First-principles data

| formula | space group | system | theory | remark | result |
|---|---|---|---|---|---|
| BeNaP | P-6m2 | - | r2SCAN | doubtful | directionally averaged hole effective mass (harmonic mean) 0.607 m_e |
| Sr5SeS3Te | Cm | - | PET-MAD-S 1.6 (machine-learned potential) | - | heat of formation -2.37 eV atom⁻¹ |
| Na2RbS6Sc3 | Cm | - | HSE12 | - | cell volume per atom 22.0 Å^3/atom |
| Ag2HgS2SiTe2 | Fmm2 | - | PET-OMAD-S (machine-learned potential) | - | heat of formation -0.18 eV atom⁻¹ |
| ReSSe3Ti | P3m1 | - | HSE06+D3(BJ) | - | theoretical bandgap 0.00 eV |
| NbSi2Ta2 | P4/mbm | - | r2SCAN | - | lowest Γ-point phonon frequency excluding acoustic modes (imaginary reported as negative) 65.50 1/cm |
| GaGe2Y | P4/mmm | - | r2SCAN | - | ρλ along the c-axis 10.01 10⁻¹⁶ Ω m² |
| BLi2S4Sc | I-4 | constrained to the Li2AlBS4 lattice | HSE06 | - | theoretical min. direct gap 3.690 eV |
| CaMg2Te3 | Immm | - | HSE06 | - | cell volume per atom 28.2 Å^3/atom |
| ordered Hg0.5Zn0.5SiP2 | I-4 | - | PET-MAD-S 1.6+D3(BJ) (machine-learned potential) | - | elastic tensor component C44 62.70 GPa; Poisson's ratio (Voigt–Reuss–Hill average) 0.263; polycrystalline P-wave velocity 5.602 km s⁻¹; shear sound speed (polycrystalline) 3.176 km s⁻¹; Θ_D (elastic) 389.5 K |
| GaPTi2 | Cmcm | constrained to the Zr2GaP lattice | PBEsol | - | lowest Γ-point phonon frequency excluding acoustic modes (imaginary reported as negative) 72.45 1/cm |
| Sr2La2O2S3 | C2/m | - | PBEsol | without LO-TO splitting | maximum zone-center phonon frequency (no LO-TO splitting) 524 1/cm |